| Formula | Symmetry | Case | Functional | Remark | Result |
|---|---|---|---|---|---|
| loss of one H atom from adsorbed CH₃CH(CH₃)NC(CH₃)NC(CH₂)CH₃ to the Co/Si-terminated CoSi(100) surface, leaving CH₃CH(CH₃)NC(CH₃)NC(CH)CH₃* and H* | - | - | RPBE//rev-vdW-DF2 | not checked against measurements | ΔE_rxn (species adsorbed separately) 1.47 eV |
| Ni₂CaP₂ | I4/mmm, tetragonal | structure optimized with r2SCAN | HSE06 hybrid DFT | - | ρ₀λ product along a (constant mean free path approximation) 13.5 ×10⁻¹⁶ Ω m²; ρλ along the c axis at constant λ 10.8 ×10⁻¹⁶ Ω m²; resistivity scaling figure of merit ρλ (constant-λ approximation, from orientation-averaged σ) 12.5 ×10⁻¹⁶ Ω m² |